Calculations on Bi substituting for Ge in GeS2 (C2/m) (1 in 12) with rev-vdW-DF2 yield a total spin magnetic moment of the cell of 1 μ_B and a maximum atom-resolved spin moment of 0.133 μ_B.